{"compound": "LaMgPS", "space_group": "R-3m, #166", "method": "r2SCAN meta-GGA", "second-order elastic constant C33 [GPa]": 85.31, "second-order elastic constant C44 [GPa]": 42.11, "Hill-averaged Poisson ratio": 0.305, "longitudinal wave velocity of the polycrystalline aggregate [km s⁻¹]": 5.135, "transverse elastic wave velocity in the polycrystal [km s⁻¹]": 2.719, "elastic Debye temperature θD [K]": 311.2}
{"compound": "Ag2NiSnS4", "space_group": "I-4, #82", "method": "DFT (PBEsol)", "mean atomic volume [A^3/atom]": 21.2}
{"compound": "Zr3CrAl2C2", "space_group": "P3m1, #156", "method": "r2SCAN meta-GGA", "total magnetic moment per atom [μB per atom]": 0.24}
{"compound": "SrRuFeO6", "space_group": "P-31c, #163", "method": "HSE06 hybrid DFT", "largest single-site spin moment (m_max) [Bohr magnetons]": 2.723}
{"compound": "SrPbGeSe4", "space_group": "Ama2, #40", "system": "shear strain of +1.2% between the [100] and [010] directions", "method": "DFT-LDA", "calculated Eg [eV]": 1.25}
{"compound": "Cr2Zn2CoNi", "space_group": "Amm2", "method": "DFT (PBEsol)", "mean atomic volume [A^3/atom]": 11.5}
{"compound": "Sr2Os4GeP3", "space_group": "Amm2, #38", "system": "at a pressure of 12 GPa", "method": "DFT (PBEsol)", "electronic DOS in a window of about ±0.2 eV centered on the Fermi energy [states/eV per atom]": 0.386}
{"compound": "AgAlTiSe4", "space_group": "I-4, #82", "system": "in the AgAlSnSe4 lattice", "method": "HSE06 hybrid DFT", "calculated Eg [eV]": 2.03}
{"compound": "Fe5Ni6Ga", "space_group": "C2/m, #12", "method": "r2SCAN meta-GGA", "total magnetic moment per atom [μB per atom]": 1.51}
{"compound": "Nb3Co4Ge4", "space_group": "Immm, #71", "method": "PET-OMat-S (machine-learned potential)", "bulk modulus B [GPa]": 187}
{"compound": "zincblende magnesium telluride", "system": "at a pressure of 3 GPa", "method": "HSE06 hybrid DFT", "calculated Eg [eV]": 3.46, "expt.": "MgTe (zincblende, F-43m) at ambient pressure: band gap = 3.4 eV (direct, low temperature)"}
{"compound": "MgRh2CoC", "space_group": "P4/mmm", "method": "MS2", "total magnetic moment per atom [μB per atom]": 0.22}